| formula | symmetry | system | observed | method | remark | result |
|---|---|---|---|---|---|---|
| BaSrHfSnO6 | F-43m | (211) facet | - | DFT (r2SCAN) | - | E_surf 1.56 J/m² |
| Fe3GaB | C2/m | (001) surface | - | DFT (r2SCAN) | - | E_vac − E_F 4.61 eV |
| Tl24Hg7CdBr40 | I-4m2 | (112) surface | - | DFT (r2SCAN) | - | E_surf 0.12 J/m² |
| Ti2Si2O7 | C2/m | (110) facet | - | the study of adsorption in HSE06+D4 (starting from r²SCAN's structures) | - | OH adsorption energy (HSE06+D4) -0.608 eV |
| GaSn2Bi | I-42d | (001) facet | - | RPBE | relaxed again to a volume 10% larger than its try's | E_ad of H using RPBE 0.22 eV; RPBE E_ad(OH) 0.07 eV; RPBE adsorption energy of H relative to that of OH 0.15 eV |
| InGaTe | P21/m | (10-2) facet | - | DFT (r2SCAN) | - | E_surf 0.25 J/m² |
| Mo3C2 | R-3c | F_i | - | DFT-PBEsol | - | interstitial fluorine binding energy 0.43 eV; volume change on inserting one F atom 5.7 Å^3; difference in total cell magnetic moment (with minus without one interstitial F atom) 0.00 Bohr magnetons |
| Pt2PdSi | Cmcm | (112) facet | - | DFT (r2SCAN) | - | ΔE_ads of undissociated H2O at the r²SCAN level -0.44 eV |
| LiMn3O(PO4)3 | P21/m | - | - | r²SCAN+U | - | magnetic moment per atom 0.00 μB/atom |
| CoGe2 | Cmce | (311) surface, no spin | - | DFT-PBEsol | - | E_vac − E_F 4.66 eV |
| Mg2Ge3O8 | P63mc | - | - | G0W0 with the Bethe-Salpeter equation (from r²SCAN) | - | calculated optical energy gap from BSE on top of G0W0 5.41 eV; lowest direct exciton energy (G0W0+BSE) 5.45 eV; calculated binding energy of the exciton associated with the optical gap 0.43 eV |
| Fe32Ge16Si16N | Immm | no spin | - | DFT (r2SCAN) | - | enthalpy of formation 0.08 eV atom⁻¹ |
| Sn2P2S6 (tin hexathiohypodiphosphate) | R-3 | - | Sn2P2S6 (monoclinic, first modification): density = 3.54 g/cm³ | vdW-DF-cx | - | mass density 3.45 g/cm^3; decomposition energy (negative if stable) 57 meV atom⁻¹ |
| La2Rh3Ga9 | C2/c | - | - | DFT (r2SCAN) | - | magnetic moment per atom 0.00 μB/atom |
| Cr7C3 | Pnma | (011) surface, no spin | - | DFT-PBEsol | - | E_surf 3.30 J/m² |
| AlTi7N8 | Fm-3m | - | - | r²SCAN+rVV10 | - | enthalpy of formation -1.91 eV atom⁻¹ |
| BaSnS3 | Pnma | - | - | HSE06+D3 | - | enthalpy of formation -1.39 eV atom⁻¹ |
| Sc2RuHg | Fm-3m | - | - | DFT (r2SCAN) | - | mean atomic volume 18.6 Å³ per atom |
| CuScS2 | P3m1 | - | - | r²SCAN+rVV10 | - | incompressibility 94 GPa |
| Sc8N5 | R-3m | - | - | r²SCAN+rVV10 | - | mean atomic volume 14.4 Å³ per atom |
| marcasite-type ruthenium ditelluride | Pnnm | (001) facet | - | DFT (r2SCAN) | - | E_surf 1.05 J/m² |
| HfNi6Si4 | P-6m2 | (20-21) facet | - | DFT (r2SCAN) | - | ΔE_ads of undissociated NH3 at the r²SCAN level -1.50 eV |
| Nb2Cu | Fmmm | - | - | DFT (r2SCAN) | - | shear modulus of elasticity 42 GPa; Young's modulus 116 GPa |
| CaZnSe2 | Pmn21 | - | - | r²SCAN+rVV10 | - | enthalpy of formation -1.45 eV atom⁻¹ |